Within DFT-r2SCAN, RbMgInTe2 (Cmme) (on the lattice of RbMgAuTe2) is found to have a DOS within ~0.2 eV of E_F of 0.354 states/eV per atom.
PtAu2AgIn2 (R3m) (at 3 GPa) was studied in DFT-HSE06, where its DOS within ~0.2 eV of E_F equals 0.309 states/eV per atom.
Zr2InN (P63/mmc, no. 194) (uniaxially strained by +1% along [0001], zero transverse strain) was studied in HISS, where its DOS within ~0.2 eV of E_F equals 0.344 states/eV per atom, its E(ε) − E(0) equals 1.475 meV/atom and its uniaxial stress (+ tensile, − compressive) equals 2.390 GPa.
Within DFT-r2SCAN, LaInGa (P63/mmc, no. 194) (lattice parameters set to LaHgGa values) is found to have a DOS within ~0.2 eV of E_F of 0.565 states/eV per atom.
CsCl-type scandium antimonide was studied in vdW-DF-cx, where its DOS within ~0.2 eV of E_F equals 1.318 states/eV per atom.
Within DFT (LDA), 1T-silicon ditelluride (uniaxially strained by +2.4% along [1-100], zero transverse strain) is found to have a DOS within ~0.2 eV of E_F of 0.483 states/eV per atom, a Fermi-surface average of v_F of 5.163 10⁵ m/s, an E(ε) − E(0) of 4.298 meV/atom and a uniaxial stress (+ tensile, − compressive) of 1.858 GPa.
MgSc4Co5 (P4/mmm, no. 123) was studied in MS0, where its DOS within ~0.2 eV of E_F equals 0.332 states/eV per atom.
ordered TaSi0.5Ge1.5 (C2, no. 5) was studied in DFT (LDA), where its DOS within ~0.2 eV of E_F equals 0.303 states/eV per atom.
Within BEEF-vdW, Ni2CoAgIn2 (Amm2) (on the lattice of Ni2AuAgIn2) is found to have a DOS within ~0.2 eV of E_F of 0.793 states/eV per atom, a degree of spin polarisation around E_F of -37.06 % and a highest spin magnetic moment among all atomic sites of 1.857 μ_B.
CoB (Pnma) was studied in DFT (LDA), where its DOS within ~0.2 eV of E_F equals 0.208 states/eV per atom.
AuCu8 (I4/mmm, no. 139) was studied in DFT (LDA), where its DOS within ~0.2 eV of E_F equals 0.292 states/eV per atom.
Within DFT-r2SCAN, PuRh2Si2 (I4/mmm, no. 139) (under biaxial strain of +3% in the (100) plane) (remark: not the ground state) is found to have a DOS within ~0.2 eV of E_F of 0.705 states/eV per atom, a degree of spin polarisation around E_F of 44.53 %, a highest spin magnetic moment among all atomic sites of 5.154 μ_B, an E(ε) − E(0) of 14.52 meV/atom and an average in-plane normal stress (+ tensile, − compressive) of 5.907 GPa.
Experiment gives unstrained Fe3Pt (Cu3Au type, Pm-3m) an ordered moment of 2.7 μB (for Fe, 4.2 K, atomically ordered). Fe3Pt (P2/m, no. 10) (lattice parameters set to Fe3Ni values) was studied in DFT-PBEsol, where its DOS within ~0.2 eV of E_F equals 1.031 states/eV per atom, its Fermi-surface average of v_F equals 3.165 10⁵ m/s, its degree of spin polarisation around E_F equals -8.71 % and its highest spin magnetic moment among all atomic sites equals 2.400 μ_B.
Within HSEsol, SrAg2Sn2 (P4/nmm, no. 129) (remark: doubtful) is found to have a DOS within ~0.2 eV of E_F of 0.426 states/eV per atom.
Within SCAN+rVV10, titanium dinitride (TiN2) (Pnnm, no. 58) is found to have a DOS within ~0.2 eV of E_F of 0.120 states/eV per atom.
MgYNi2 (P63/mmc, no. 194) was studied in SOGGA11, where its DOS within ~0.2 eV of E_F equals 0.624 states/eV per atom.
Within DFT-r2SCAN, AgTiBi2Te4 (P2/m, no. 10) (at a pressure of 2 GPa) (remark: doubtful) is found to have a DOS within ~0.2 eV of E_F of 0.569 states/eV per atom.
Within r²SCAN+SOC, Ba2ScBiN6 (P4/mmm) (+2.4% uniaxial strain along [110], other dimensions held) is found to have a DOS within ~0.2 eV of E_F of 1.089 states/eV per atom, an E(ε) − E(0) of 3.986 meV/atom and a uniaxial stress (+ tensile, − compressive) of 3.305 GPa.
Within SOGGA, Mn3Co4Si (P4/mmm, no. 123) is found to have a DOS within ~0.2 eV of E_F of 0.559 states/eV per atom, a degree of spin polarisation around E_F of 87.77 % and a highest spin magnetic moment among all atomic sites of 2.988 μ_B.
Mn4Pd4Ni (I4/mmm, no. 139) was studied in DFT-r2SCAN, where its DOS within ~0.2 eV of E_F equals 0.550 states/eV per atom, its degree of spin polarisation around E_F equals -49.80 % and its highest spin magnetic moment among all atomic sites equals 3.889 μ_B.
Within DFT-r2SCAN, ordered W0.5Mo0.5Ni (P4/mmm, no. 123) (lattice parameters set to WMoRu2 values) is found to have a DOS within ~0.2 eV of E_F of 1.034 states/eV per atom, a Fermi-surface average of v_F of 3.369 10⁵ m/s, a Hill shear modulus of 69.93 GPa, a Hill-averaged Young's modulus of 181.2 GPa, an elastic constant C11 of 279.6 GPa and an elastic constant C12 of 67.92 GPa.
NbB2 (P6/mmm) (on the lattice of CrB2) was studied in DFT-PBEsol, where its DOS within ~0.2 eV of E_F equals 0.214 states/eV per atom and its Fermi-surface average of v_F equals 11.15 10⁵ m/s.
Within AM05, InGa2 (I4/mmm, no. 139) (uniaxially strained by +3% along [100]) (remark: doubtful: the k-mesh, or the interpolation on it, may be too coarse) is found to have a DOS within ~0.2 eV of E_F of 0.395 states/eV per atom and a Fermi-surface average of v_F of 11.85 10⁵ m/s.
L1₂-ordered Pt3Ag (uniaxially strained by +2.25% along [111], zero transverse strain) was studied in M11-L (remark: doubtful: the k-mesh, or the interpolation on it, may be too coarse), where its DOS within ~0.2 eV of E_F equals 0.817 states/eV per atom.
Within DFT-r2SCAN, SrRh2SiGe (P4/nmm, no. 129) (remark: doubtful) is found to have a DOS within ~0.2 eV of E_F of 0.515 states/eV per atom.
TaCo2Ni (I-4m2, no. 119) was studied in rev-vdW-DF2, where its DOS within ~0.2 eV of E_F equals 0.851 states/eV per atom, its Fermi-surface average of v_F equals 2.269 10⁵ m/s, its degree of spin polarisation around E_F equals -47.96 % and its highest spin magnetic moment among all atomic sites equals 0.911 μ_B.
La4SbP2Te (P2/m) (on the lattice of La4SbP2Se) was studied in r²SCAN+SOC, where its DOS within ~0.2 eV of E_F equals 0.306 states/eV per atom.
Ta5Au (C2/m, no. 12) was studied in r²SCAN+SOC, where its DOS within ~0.2 eV of E_F equals 0.749 states/eV per atom.
Ga3As2Sb (Immm, no. 71) was studied in DFT-HSE06, where its DOS within ~0.2 eV of E_F equals 0.428 states/eV per atom.
Within DFT-PBEsol, Au2Pb3 (P63/mmc, no. 194) (under biaxial strain of +1% in the (0001) plane, other dimensions fixed) is found to have a DOS within ~0.2 eV of E_F of 0.508 states/eV per atom, an E(ε) − E(0) of 2.265 meV/atom and an average in-plane normal stress (+ tensile, − compressive) of 1.328 GPa.
Within DFT-PBEsol, LaPdAuSn2 (P4/nmm) (-0.75% uniaxial strain along [110]) is found to have a DOS within ~0.2 eV of E_F of 0.395 states/eV per atom, an E(ε) − E(0) of 0.288 meV/atom and a uniaxial stress (+ tensile, − compressive) of -0.524 GPa.
Ba2Pd6GaAs (R-3m) (-1.5% uniaxial strain along [0001], other dimensions held) was studied in r²SCAN+rVV10 (remark: doubtful: the average over energy may be far from the value at the Fermi level itself, and can even change the other way), where its DOS within ~0.2 eV of E_F equals 0.281 states/eV per atom.